Simulation summary

1. indium gallium oxide (amorphous, 1 In per 2 Ga), O atom (neighbours Ga at 1.89 Å (which has 4 O), Ga at 1.94 Å (3 O), In at 2.23 Å (5 O), In at 2.24 Å (6 O); 2.74 Å from the defect) at an O vacancy (charge +1; the missing O was bonded to 3 Ga; nearest metals Ga at 1.8 Å, Ga at 2.3 Å, Ga at 2.7 Å, Ga at 2.9 Å and Ga at 3.0 Å): HSE06 on r²SCAN geometries (remark: a learned potential made the glass; it may ionize in a larger cell; this form is never the stable one in HSE06) s contribution to the local spin moment in the PAW sphere 0.008 electrons, p contribution to the atom's net spin in its projector augmented-wave (PAW) sphere 0.035 electrons
2. dissociative electron ionisation of isolated InCl3(NH3) (products: InCl3, NH3⁺, 2 e⁻): CCSD(T)//ωB97X-D3(BJ) (remark: not checked against measurements) thermochemical threshold Eth(0 K) 11.38 eV
3. I elimination from adsorbed cyclo[CH(SiI3)CHCHCHCH] to adsorbed cyclo[CH(SiI2)CHCHCHCH] plus adsorbed I on the Si-terminated NbSi2(10-12) surface: RPBE//rev-vdW-DF2 (remark: not checked against measurements; a bond is so stretched that an adsorbate may be little more than its pieces) energy change of the surface reaction, each species adsorbed on its own -1.25 eV
4. Zr segregated at the Σ3 (111)[1-10] symmetric tilt grain boundary in fcc Cu, one solute atom per 0.66 nm²: PBEsol (remark: the same calculation in r2SCAN missed its lab check) E_seg at the most favorable segregation site, relative to a substitutional site in bulk Cu (negative if bound) 0.04 eV
5. Ti vacancy in a stack of amorphous HfO2 and amorphous SiO2 between TiN(001) electrodes with 1.7 more O per nm², in the electrode's outer plane at interface 1 (with the amorphous HfO2), at a site bonded to 5 N + 1 O, 8.6×10¹³ per cm²: r2SCAN (remark: one site in one model) minimum N–N separation across the vacancy 3.06 Å
6. Ta_2 on fully CH3-terminated Si(111) (one CH3 on each top Si atom), lowest heaped or upright form: r²SCAN+rVV10 (remark: a lower structure may have been missed) minimum Ta-Ta interatomic distance in the cluster 2.32 Å, shortest adsorbate–H(surface) distance 1.89 Å, net Bader charge of the cluster 0.70 e, cluster net spin magnetic moment from Hirshfeld analysis 0.4 Bohr magnetons, metal–support adhesion energy of the whole cluster, with the free cluster held in its adsorbed shape (positive if bound) 1.05 eV
7. cubic germanium (Ge) [Fd-3m], under a constant hydrostatic tension of 2 GPa, in tension along [111], other stresses relaxed, stress and strain counted from the hydrostatic state: r2SCAN interatomic distance for the most elongated Ge–Ge neighbor pair under 0% tensile strain 2.485 Å, interatomic distance for the most elongated Ge–Ge neighbor pair under 1% tensile strain 2.502 Å, interatomic distance for the most elongated Ge–Ge neighbor pair under 2.5% tensile strain 2.528 Å, interatomic distance for the most elongated Ge–Ge neighbor pair under 5% tensile strain 2.577 Å, interatomic distance for the most elongated Ge–Ge neighbor pair under 7.5% tensile strain 2.632 Å, interatomic distance for the most elongated Ge–Ge neighbor pair under 10% tensile strain 2.689 Å
8. antipolar Pbca-HfO2 with 3.12% of the host cations replaced by calcium and 1.56% of the oxygen sites left vacant to compensate, clamped to the polar phase's (111) plane at -2% biaxial strain, in its own lowest orientation, one quasi-random Hf31CaO63 cell: r²SCAN+rVV10 cell volume per cation 32.42 Å3, σin-plane, mean (+ tensile, − compressive) -7.4 GPa
9. O–Au pair (neutral atoms, isolated), lowest electronic state found, relative to the separate atoms: scalar-relativistic ωB97M-V (remark: not checked against measurements) interaction energy at a separation of 1.1 Å 35.35 eV, interaction energy at a separation of 1.2 Å 19.65 eV, interaction energy at a separation of 1.3 Å 10.07 eV, interaction energy at a separation of 1.4 Å 4.374 eV, interaction energy at a separation of 1.5 Å 1.102 eV, interaction energy at a separation of 1.6 Å -0.686 eV
10. amorphous InGaZnO4 of low density (5.53 g/cm³), O atom (bonded to 1 In, 1 Ga and 2 Zn; 3.35 Å from the defect) at an O vacancy holding one H (charge +1; as H on metal; the missing O was bonded to 2 In and 1 Zn; nearest metals In at 1.9 Å, In at 2.0 Å, In at 3.2 Å, Zn at 3.4 Å and In at 3.4 Å): r2SCAN (remark: not checked against measurements; a learned potential made the glass; includes a lasting rearrangement of the glass; without the cell's charged background, about 0.2 eV higher per unit of positive charge; with the core hole its sign may differ) initial-state O 1s core-level shift (CLS) from the mean O binding energy in the defect-free film 0.65 eV, O 1s binding energy shift without final-state effects, relative to the same atom in the absence of the defect -0.03 eV
11. Al,Ge-codoped m-ZrO2 (P21/c), 6.25% Al and 3.12% Ge per cation site, compensating V_O on 1.56% of O sites, stress-free, one quasi-random Zr29Al2GeO63 cell: r2SCAN (remark: not checked against measurements; the polar phase is strongly distorted) total energy difference with respect to the polar Pca2_1 polymorph -33.1 meV per formula unit
12. initially unpassivated molybdenum (100) surface with chlorine adsorbed to an areal density of 5.1 atoms/nm², reaction HCl(g) → Cl(surface) + 1/2 H2(g), 0.79 nm² cell: rev-vdW-DF2//r²SCAN+rVV10 (remark: r2SCAN+rVV10 missed its lab check; a rebuilt layer, which a real surface needn't reach; r2SCAN+rVV10's magnetism here may be an artefact) mean energy of reaction for building up this coverage from zero -2.30 eV
13. initially unpassivated iridium (111) surface with fluorine adsorbed to an areal density of 5.2 atoms/nm², 0.76 nm² cell: RPBE//r²SCAN+rVV10 (remark: r2SCAN+rVV10 missed its lab check on level shifts) work function 6.75 eV, work function change relative to the unmodified surface 1.39 eV
14. slab model of the tetragonal Hf0.5Zr0.5O2 (001) surface (P42/nmc, free-standing, 4 cation layers), indexed on a 3.6 × 3.6 × 5.2 Å cell, Hf and Zr in alternate planes, with 2 H2O taken up on each face per 26 Å² cell: PBEsol on r²SCAN+rVV10 geometries (remark: not checked against measurements) E(parent bulk) − E(monoclinic P21/c bulk) 106.7 meV per cation
15. CuAu-type GaInAs2, B interstitial migration, an ordered alloy, path: the lowest for long-range travel within one plane, charge +1: HSE06 (remark: not checked against measurements) migration barrier 1.12 eV, migration volume (positive if pressure raises the barrier) 0.8 Å3, ∂Em/∂ε_biax in the (001) plane, tensile strain positive 128 meV/%, min. dE_m/dε over orientations (uniaxial stress ∥ [100], tetragonal cell, tensile ε > 0) 39 meV/%, highest slope of migration energy versus tensile strain among orientations, uniaxial stress along [100] (tetragonal axes) 86 meV/%
16. one K atom on free-standing graphene with a divacancy whose 4 rim atoms are alternately substituted by N and O: r²SCAN+rVV10 (remark: this method missed its lab check; the top is a crossing of two electronic states) ΔETS for atom permeation, referenced to the gas-phase atom 1.42 eV, transition-state energy of through-layer migration, bulk potassium as reference 2.34 eV, transition-state energy for passing through the sheet, relative to an adatom on the pristine sheet 2.88 eV